First-principles data

Within r²SCAN, antiperovskite Ca₃SnO (Pm-3m, No. 221) ((110) in-plane biaxial strain of +2.25%) (remark: doubtful: the gap is so narrow that the bands may be crossed or inverted) is found to have a calculated energy gap of 0.11 eV.